Simulation summary

Formula, Space group, Case, lab value, Theory, Remark, Bulk modulus B [GPa]
cubic LiNbPbRu, F-43m, -, -, DFT-r2SCAN, -, 152
V2O5, P-1, -, V2O5 (Pmmn): bulk modulus = 50 GPa, HSE06+D3(BJ), -, 68
cubic Ba2CdO6Se, Fm-3m, -, -, PET-OMat-S (machine-learned potential), -, 111
HfVSeTe3, Pm, on the lattice of HfNbSeTe3, -, rVV10, -, 28
rhombohedral AgCs2Fr3PSb, R3m, -, -, PET-MAD-S 1.6 (machine-learned potential), -, 17
orthorhombic Co5CuTi6, Immm, -, -, EAM (force field), -, 126
hexagonal La2O4RbTl, P-6m2, -, -, optB88-vdW, -, 73
Rb5RhSeO2, P4/mmm, -, -, SevenNet-l3i5+D3(BJ) (machine-learned potential), -, 23
WIrCu4, F-43m, -, -, DFT-r2SCAN, -, 250
tetragonal BiGaIr2Nb2, I-42d, -, -, MACE-MPA-0 (machine-learned potential), -, 148
ZnHfN2, P3m1, -, -, DFT-PBEsol, -, 203
monoclinic Br2ClHTl4, P2/m, -, -, DFT-r2SCAN, -, 18
LaFeCuAl5, Imm2, -, -, DFT-HSE06, -, 93
cubic O7Sc2Ti2, Fd-3m, -, -, rigid-ion Morse (force field), -, 184
Sn3ZrSSe7, Cm, -, -, rVV10, -, 31
rhombohedral As2CdSn2, R-3m, -, -, PET-MAD-S 1.6 (machine-learned potential), -, 49
triclinic Ba4I2STe, P-1, -, -, MACE-MPA-0 (machine-learned potential), -, 28
cubic Pb7SnTe8, Fm-3m, -, -, MACE-MPA-0 (machine-learned potential), -, 38
monoclinic CoPd2PtSi4, Pm, -, -, MACE-MPA-0 (machine-learned potential), -, 167
cubic CdPo (cadmium polonide), F-43m, -, -, PET-MAD-S 1.6 (machine-learned potential), -, 37
tetragonal CrZn3, I4/mmm, -, -, DFT-PBEsol, -, 107
CoRu5Sn6, C2/m, -, -, DFT-r2SCAN, -, 145
tetragonal GaNiZr2, P4/mmm, -, -, MACE-MPA-0 (machine-learned potential), -, 109
Ni4N3, I4/mmm, -, -, SevenNet-l3i5 (machine-learned potential), -, 218
rhombohedral BaBi2O4, R-3m, -, -, HSE06+D3, -, 44
Zr2NiAu3, P4mm, -, -, MACE-MPA-0 (machine-learned potential), -, 154
rhombohedral CW2Zn, R-3m, -, -, SevenNet-0 (machine-learned potential), doubtful: it relaxed to a cell whose proportions differ from the given one's by over 8%, 264
tetragonal B2MgNi2, I4/mmm, -, -, DFT-HSE06, -, 193
rhombohedral Cu2I6Te, R-3, -, -, optB88-vdW, -, 16
NbRh2, Fd-3m, on the lattice of NbCo2, -, HSE12, -, 642
tetragonal K2Na2PoSe, P4/nmm, -, -, DFT (LDA), -, 23
orthorhombic GaVO4 (gallium vanadate), Pnc2, -, -, DFT-PBEsol, -, 191